Simulation summary

La4GeAsI2 (P2/m)
functional: r2SCAN+rVV10
mean interband ε″ (800–2500 nm): 11

barium tin nitride (Ba$_9$Sn$_3$N$_2$) (#164)
functional: DFT-r2SCAN
partial DOS of Ba 5d states at E$_F$ per eV and Ba atom: 0.13
partial DOS of Sn 5s states at E$_F$ per eV and Sn atom: 0.002
partial DOS of Sn 5p states at E$_F$ per eV and Sn atom: 0.091
partial DOS of N 2p states at E$_F$ per eV and N atom: 0.098

barium vanadium nitride (Ba$_2$VN$_3$) (#63)
functional: r2SCAN shifted to the HSE06 gap
index of refraction along a at a wavelength of 589 nm: 2.84
n (E ∥ b, λ = 589 nm): 2.81
real part of the refractive index for E ∥ c at 589 nm: 3.09

Zr-Ni-Ga compound ZrNi$_6$Ga (#123)
functional: DFT-r2SCAN
average partial charge on zirconium by Bader partitioning: 1.58 e
average partial charge on nickel by Bader partitioning: -0.33 e
average partial charge on gallium by Bader partitioning: 0.43 e